Calculations on CoRuCu₂Al₈ (#139) with PW91 (remark: doubtful: it includes the strain energy of another functional's geometry) yield an E_mix (ref. RuCuAl₄ and CoCuAl₄, both P4/mmm) of 4.764 meV atom⁻¹.